Simulation summary

Formula & Space group & Case & Theory & Result \\
\hline
BaSnF6 & Fm-3m & (001) surface, 4.5 Å film & TASK & IP 8.90 eV \\
monoclinic KCsAs$_{2}$F$_{8}$ & C2 & - & B1WC & median ħω of optical transitions 13.25 eV \\
trigonal In$_{2}$Pd$_{4}$Ti$_{3}$(10$\bar{1}$0) slab & P$\bar{3}$m1 & 7.7 Å slab & LDA+SOC & electronic DOS in a window of about ±0.2 eV centered on the Fermi energy 0.962 states/eV per atom; maximum atom-resolved spin moment 0.484 Bohr magnetons; largest single-atom μ$_{orb}$ (magnitude) 0.009 Bohr magnetons \\
Zn3SSe2 & P3m1 & neutral Zn vacancy (site 4 of 6), 36-atom cell, from the pure elements & PBEsol & ΔE$_{f}$ 3.75 eV \\